rev-vdW-DF2 run on LiBeAs [#129] finished: enthalpy of formation = -0.52 eV atom⁻¹
r²SCAN run on Li3Cl [#176] finished: enthalpy of formation = -0.72 eV atom⁻¹
r²SCAN run on BaAl2F8 [I-42m] finished: theoretical band-gap energy = 8.27 eV
HSE06 run on WO3 [Fd-3m] finished: theoretical band-gap energy = 3.90 eV; vs measured: WO3 (γ, monoclinic I): band gap = 2.6 eV (298 K)